DFT results

FeCo4Ni3 [P3m1] by PBEsol => V/N 10 A^3/atom
orthorhombic AlB₇N₈ [No. 42], at 2 GPa by r2SCAN+D3(BJ) => calculated direct band gap 4.248 eV
moissanite-6H (SiC) by r2SCAN (remark: doubtful: it includes the strain energy of another functional's geometry) => relative total energy (R3m phase taken as zero) -0.10 meV per atom
monoclinic Mn₂IrPd [No. 12] by PW91 => N(E) within ~0.4 eV of E_F 0.896 states/eV per atom, largest atomic spin magnetic moment 3.421 μ_B
PbAs2Sb2O9 [I4/mmm] by r2SCAN+rVV10 => calculated band gap E_g 0.0 eV
orthorhombic Sr₂Mn₂O₅ [No. 55], -1.5% biaxial strain in the (010) plane by PBE+U (remark: not the ground state) => calculated band gap E_g 0.3 eV
triclinic AgAsCl₄ [No. 2] by PBE+D3(BJ) => N(E) within ~0.2 eV of E_F 0.713 states/eV per atom
monoclinic HfVO₄ [No. 7] by MACE-MPA-0 (machine-learned potential) => VRH shear modulus G 66.18 GPa, isotropic Young's modulus in the Voigt–Reuss–Hill (VRH) scheme 178.0 GPa, Poisson's ratio (Hill) 0.345, speed of sound (longitudinal, polycrystalline) 6.152 km s⁻¹, v_t (polycrystal) 2.993 km s⁻¹, Debye temperature (elastic) 450.3 K